DFT results

formula, space group, system, measured, method, result
NdAuGa3, I4mm, -, -, isotropic Eliashberg theory in r2SCAN, isotropic Eliashberg Tc (r2SCAN) 0.1 K
zinc blende cadmium sulfide, -, -, "CdS (P63mc): thermal conductivity = 20 W/(m K) (300 K, approximate)", Boltzmann equation in r2SCAN+rVV10, "wave-like tunneling fraction of the lattice thermal conductivity at room temperature from the Boltzmann transport equation with r2SCAN 1.00 %; max-to-min anisotropy ratio of the phonon thermal conductivity at room temperature from r²SCAN BTE calculations 1.00; lattice contribution to the thermal conductivity along the least conducting axis at room temperature, calculated by solving the BTE with the r²SCAN functional 12.69 W m⁻¹ K⁻¹; average phonon linewidth-to-frequency ratio at room temperature from the Boltzmann transport equation with r2SCAN 0.90 %; average lattice thermal conductivity at room temperature (r2SCAN+rVV10) 12.69 W m⁻¹ K⁻¹"
BaCuSiTe3, Pc, (011)-oriented surface, -, DFT-r2SCAN, surface energy σ 0.23 J m-2
zirconium digermanide (ZrGe2), Cmcm, -, -, DFT-PBEsol, bulk modulus B0 120 GPa
Sr2Ag5Cd5, Pmmm, -, -, DFT-r2SCAN, shear modulus G 23 GPa; Young's modulus 61 GPa
BiCrTeO6, P-31c, -, -, DFT-r2SCAN, mean atomic volume 12.8 Å³/atom
Mg2ZrIn3, P4/mmm, (110)-oriented surface, -, DFT-r2SCAN, surface energy σ 0.84 J m-2
HoCo2Ge2, I4/mmm, -, -, DFT-PBEsol, mean atomic volume 15.1 Å³/atom
ScInTe3, R3m, -, -, r2SCAN+rVV10, ρ 5.46 g cm⁻³; energy relative to competing phases 12 meV/atom; cohesive energy 3.79 eV atom⁻¹
cubic Na3SbSe4, I-43m, -, -, HSEsol, E_form -0.83 eV atom⁻¹
Gd2ZnTiO6, P21/c, -, -, r2SCAN+U, E_form -3.29 eV atom⁻¹
LiNb2B6, P6/mmm, (10-11)-oriented surface, -, r2SCAN+rVV10, surface energy σ 2.88 J m-2
chalcopyrite magnesium silicon arsenide, -, -, -, "AMSET without the carriers' screening of phonons (r2SCAN's bands fitted to HSE06's, with spin-orbit coupling)", "μp at 600 K from AMSET 63 cm2/V·s; p-type PF_max (AMSET, 600 K) 18.9 μW/(cm K²); AMSET thermopower at 600 K for 10¹⁹ cm⁻³ hole doping 334 μV/K; dimensionless figure of merit at 600 K, optimized over hole concentration, for an assumed phonon thermal conductivity 0.55; AMSET hole mobility along the second-best axis at 600 K 51 cm2/V·s; hole POP scattering rate at 600 K (undoped crystal) 48.4 per ps"
Cd2AsBr, I-42d, -, -, r2SCAN+rVV10, "r2SCAN-BTE phonon thermal conductivity at room temperature, maximised over all directions 0.71 W m⁻¹ K⁻¹"
MnC6H2O4N2·2H2O, P-1, -, -, DFT-HSE06, calculated smallest direct gap 2.42 eV
GdIrSi3, I4mm, (112)-oriented surface, -, DFT-r2SCAN, surface energy σ 1.42 J m-2